Simulation summary

| compound | space group | case | theory | remark | result |
|---|---|---|---|---|---|
| ordered Ga0.5Al0.5Sb | P-4m2, No. 115 | Ru(Al) center, atomically ordered alloy, growth limit most favourable to defect formation, ruthenium and aluminum chemical potentials of -1.3 and -0.48 eV, respectively, measured from the elements | r²SCAN+rVV10 with HSE06 band edges | not checked against measurements | E_f(q = +1, EF = E_VBM) 2.60 eV; E_f(q = 0, EF = E_VBM) 3.17 eV; E_f(q = -1, EF = E_VBM) 4.05 eV; E_f(q = -2, EF = E_VBM) 5.22 eV; E_f(q = -3, EF = E_VBM) 7.05 eV; energy of defect formation with the Fermi level at the gap centre 3.15 eV |
| C1 N4 Si2 | Aea2, No. 41 | Na(Si) center, μ_Na − μ_Na(elemental) = -1.44 eV, μ_Si − μ_Si(elemental) = -2.98 eV | r²SCAN with HSE06 band edges | the host itself is unstable; the chemical potentials are unsure; not converged with the cell's size; not checked against measurements | E_f(q = +2, EF = E_VBM) 4.23 eV; E_f(q = +1, EF = E_VBM) 5.16 eV; E_f(q = 0, EF = E_VBM) 6.01 eV; E_f(q = -1, EF = E_VBM) 7.85 eV; E_f(q = -2, EF = E_VBM) 10.33 eV |